First-principles data

| compound | space group | case | functional | remark | result |
|---|---|---|---|---|---|
| La₂O₂(O₂) | C2/m | temp. 300 K | r²SCAN | - | median mean free path of heat-carrying phonons 16 nm; median relaxation time of heat-carrying phonons 6.1 ps |
| BaP₄Te₂ | Pnma | - | r2SCAN+SOC | The undoped crystal's own electrons and holes change the coefficient by 10 μV/K or more up to 10¹⁸ per cm³ at 900 K, and the second set's often at heavier doping and lower temperature too. Those values hang on the gap, and on giving electrons and holes the same relaxation time. r2SCAN usually makes a gap too narrow. HSE06 gives these bands a gap of 1.64 eV | intrinsic carrier concentration ni at T = 600 K 5.5e+14 cm^-3 |
| CsSnSe₃ | P-1 | As_Se center, 2i site at (0.19, 0.62, 0.61) | HSE06 | - | (0/-1) acceptor level above the valence band 1.44 eV; (0/-1) acceptor level below the conduction band 0.46 eV |
| CaLa₂Co₂ | Cmmm | - | r2SCAN+SOC | - | magnetocrystalline anisotropy constant 0.049 MJ/m³; magnetocrystalline energy 0.022 meV per magnetic atom |
| YAuAl₄ | Cmcm | - | r²SCAN | - | electric field gradient Vzz at Au 7.18 ×10²¹ V/m²; ηQ(Au) 0.17; Au quadrupolar coupling constant CQ (absolute value) 95.0 MHz; max. NQR freq. (Au) 47.7 MHz |
| TlPd₃O₄ | Fm-3m | temp. 300 K | r²SCAN | - | mode-heat-capacity-weighted average anharmonic linewidth as a percentage of frequency 1.7 |
| La₄IrIn | C2/c | 193Ir Mössbauer spectrum | r²SCAN | - | quadrupolar splitting for Ir 6.30 mm/s; electric field gradient Vzz at Ir 40.5 ×10²¹ V/m²; ηQ(Ir) 0.24 |
| Ca₅BiP₂ | I4/mcm | - | r2SCAN+rVV10 | - | computed band gap 0.63 eV |
| CaHfTi2O7 | P-1 | Nb on Ti's site, site 2i at 0.13 0.88 0.25, in the growth that favours it most | r2SCAN with HSE06 band edges | - | formation energy E_f of the defect with charge +1 for a Fermi level at the top of the valence band -3.44 eV; formation energy E_f of the defect with charge 0 for a Fermi level at the top of the valence band 0.48 eV; formation energy E_f of the defect with charge -1 for a Fermi level at the top of the valence band 4.67 eV |
| Li₂YbVF₈ | I-4 | - | r2SCAN+U | - | computed energy gap including spin-orbit interaction 0.56 eV |
| Ba₃Sr₄Ag₂ | C2/m | - | r²SCAN | - | electric field gradient Vzz at Ag 5.06 ×10²¹ V/m²; ηQ(Ag) 0.14 |
| BaBi₂O₅ | Cmcm | conduction electrons | HSE06+SOC | - | 900 K Seebeck coefficient when doped to 1e+18 carriers per cubic centimeter -8 μV K⁻¹ |
| SrBi2O6 | P-31m | Sr on Bi's site, in equilibrium with the phases into which the crystal would decompose | r2SCAN with HSE06 band edges | further charges may be stable | formation energy E_f of the defect with charge +3 for a Fermi level at the top of the valence band -0.62 eV |
| MgCoFeO4 | P4122 | - | r2SCAN+U shifted to the HSE06 gap | - | photon energy at which the direct absorption coefficient reaches 1 μm⁻¹ 3.66 eV; computed energy difference ΔE (absorption onset minus band gap) 0.13 eV; photon energy at which the direct absorption coefficient reaches 10 μm⁻¹ 3.94 eV; α_direct at λ = 589 nm 0.00 per μm; ideal solar conversion efficiency of a 0.5 micron thick PV cell without phonon-assisted absorption 0.7 % |
| Fe₈Co₂Rh | C2/m | - | r2SCAN+SOC | - | m_orb(Rh) for M ∥ b 0.059 μB; mL(Co) with the spin axis along [0.81 0 1] 0.072 μB; mL(Rh) with the spin axis along [0.81 0 1] 0.053 μB |
| NiP₂S₆ | C2 | - | r2SCAN+rVV10 | - | per-axis rms displacement of Ni atoms from equilibrium at 0 K 0.042 Å; per-axis rms displacement of P atoms from equilibrium at 0 K 0.047 Å; per-axis rms displacement of S atoms from equilibrium at 0 K 0.055 Å |
| Ti₃PdPt₂ | Cmmm | - | r²SCAN | - | electric field gradient Vzz at Pd -0.49 ×10²¹ V/m²; ηQ(Pd) 0.28; Pd quadrupolar coupling constant CQ (absolute value) 7.87 MHz; max. NQR freq. (Pd) 2.33 MHz; electric field gradient Vzz at Pt -6.09 ×10²¹ V/m²; ηQ(Pt) 0.05 |
| kesterite Ag2ZnGeS4 | I-4 | - | r²SCAN | - | m* (hole polaron) 1.0 m_e |
| Mg₂ScCr₃S₈ | R-3m | - | r2SCAN+SOC | - | chromium orbital moment m_orb for S ∥ c -0.017 μB; Cr orbital moment for magnetization along the a axis -0.017 μB |
| Rb₃FeSe₄ | C2 | - | r2SCAN+rVV10 shifted to the HSE06 gap | - | refractive index along the b axis at 589 nm 2.30; n at 589 nm along the indicatrix axis 38° from the crystallographic c axis 2.40; principal refractive index at 589 nm (51° from a) 2.84 |
| YSbS | I4/mmm | - | r²SCAN | - | luminous transmittance T_lum for a 10 nm thin film 44 % |
| Cu3SiO4 | I-42m | - | r²SCAN | - | real part of the dielectric constant at a wavelength of 633 nm 2.5 |
| cubic KY₃F₁₀ | - | Kᵢ center, optimal growth conditions for forming the defect | r2SCAN with HSE06 band edges | - | E_form (EF at midgap) -0.94 eV |
| LiY2Ti2O5S2 | Immm | - | r²SCAN | - | Curie–Weiss temperature 213 K |
| Pt2Cu3Au | P4/mmm | 197Au Mössbauer spectrum | r²SCAN | - | quadrupolar splitting for Au 0.83 mm/s; electric field gradient Vzz at Au 7.84 ×10²¹ V/m²; ηQ(Au) 0.00 |
| Ca3W2N6 | I4/mmm | electrons | HSE06+SOC | - | 300 K Seebeck coefficient when doped to 1e+20 carriers per cubic centimeter -2 μV K⁻¹; 300 K Seebeck coefficient when doped to 1e+21 carriers per cubic centimeter -7 μV K⁻¹ |
| V6ZnAl | Amm2 | - | r2SCAN+SOC | - | magnetocrystalline anisotropy constant 0.030 MJ/m³; magnetocrystalline energy 0.0052 meV per magnetic atom |
| Ba4GeO | C2/c | - | r²SCAN | - | distance between the nearest barium and oxygen atoms 2.50 Å; distance between the nearest barium and germanium atoms 3.31 Å |
| CsCl₂ | I4/mmm | - | r2SCAN+rVV10 shifted to the HSE06 gap | - | n(0) 1.87; refractive index at a wavelength of 589 nm 2.01; Abbe number Vd 6.2 |
| CuHg2GaTe4 | I-42m | - | HSE06+SOC | - | intrinsic σ/τ at 300 K 0.00053 ×10¹⁸ per Ω m s; intrinsic σ/τ at 600 K 0.057 ×10¹⁸ per Ω m s; intrinsic σ/τ at 900 K 0.33 ×10¹⁸ per Ω m s |
| ZnGeAs2 | P-4m2 | - | HSE06+SOC | - | intrinsic a-axis conductivity normalised by the relaxation time τ at 300 K 0.16 ×10¹⁸ per Ω m s; intrinsic a-axis conductivity normalised by the relaxation time τ at 600 K 1.3 ×10¹⁸ per Ω m s; intrinsic a-axis conductivity normalised by the relaxation time τ at 900 K 3.5 ×10¹⁸ per Ω m s; undoped electrical conductivity over relaxation time along the c axis at 300 K 0.12 ×10¹⁸ per Ω m s; undoped electrical conductivity over relaxation time along the c axis at 600 K 0.99 ×10¹⁸ per Ω m s; undoped electrical conductivity over relaxation time along the c axis at 900 K 2.7 ×10¹⁸ per Ω m s |
| amorphous Ga14Se64Te22 | - | - | r²SCAN | - | DC dielectric constant 14.495 |